- H2(ads) → 2 H(ads) on mixed-terminated (Co/Si) CoSi(100): rev-vdW-DF2 (remark: not checked against measurements) reaction energy for separately adsorbed reactants and products 0.21 eV
- dried amorphous SiO2, with strained, exposed Si and 1.4 free OH per nm², O atom (in C5H9O2; bonded to C, and to Si of the surface) of reacted tBuCOOH (split into C5H9O2 (on Si) and H (on O)), coverage 0.69 per nm²: r²SCAN+rVV10 (remark: one small patch, and a learned potential made the glass; the surface is metastable, as it has a lower form; other products may be lower) bond length d(O-C) 1.35 Å, oxygen–silicon bond distance to the surface 1.66 Å, height along the surface normal, measured from the adsorbate-free slab's topmost heavy atom -0.1 Å